Task: estimate the r2SCAN+rVV10 result for a shorted metal-ferroelectric-metal structure of Pca2_1 Hf$_{0.5}$Zr$_{0.5}$O$_{2}$(001) with Ta-terminated TaN(111) as top and bottom electrodes (8 cation planes thick, ordered alloy, rock-salt TaN strained to fit the film, abrupt single-domain model, polarization counted from cubic fluorite, with 1/2 O removed and 1/2 N added for each outermost cation at its top interface, polarized toward the top interface, planes counted from the interface that the polarization points away from) (remark: not checked against measurements; an electrode reconstructed).
Answer: local cation–anion polar displacement normal to the interface at cation plane 2 0.23 angstrom, local cation–anion polar displacement normal to the interface at cation plane 3 0.24 angstrom, local cation–anion polar displacement normal to the interface at cation plane 4 0.25 angstrom, local cation–anion polar displacement normal to the interface at cation plane 5 0.25 angstrom, local cation–anion polar displacement normal to the interface at cation plane 6 0.24 angstrom and local cation–anion polar displacement normal to the interface at cation plane 7 0.23 angstrom